CaLu2O4 [Fd-3m] by r2SCAN with spin-orbit coupling -> Eg (r2SCAN+SOC) 3.95 eV
barium thorate (BaThO3) [I4/mcm, No. 140] by r2SCAN with spin-orbit coupling -> Eg (r2SCAN+SOC) 3.64 eV
BaCaLu2O5 [Cmcm] by r2SCAN with spin-orbit coupling -> Eg (r2SCAN+SOC) 3.49 eV
strontium rhodium hydride Sr2RhH5 [I4mm, No. 107] by r2SCAN with spin-orbit coupling -> Eg (r2SCAN+SOC) 0.75 eV
bismuth telluride bromide (BiTeBr) [P3m1, No. 156] by r2SCAN with spin-orbit coupling -> Eg (r2SCAN+SOC) 0.53 eV; vs measured: band gap 0.54 eV
Pt5S2Br6 [Immm, No. 71] by r2SCAN with spin-orbit coupling -> Eg (r2SCAN+SOC) 0.36 eV
lead platinum iodide Pb2PtI6 [P2_1/c, No. 14] by r2SCAN with spin-orbit coupling -> Eg (r2SCAN+SOC) 1.31 eV
radium copper tin telluride RaCu2SnTe4 [I222, No. 23] by r2SCAN with spin-orbit coupling -> Eg (r2SCAN+SOC) 0.19 eV